Calculated properties

When Cr$_4$NiGaC$_2$ (P$\bar{6}$m2) (+1.5% uniaxial strain along [11-20]) is calculated with PET-OMat-S (machine-learned potential), the volume is 11 Å³/atom.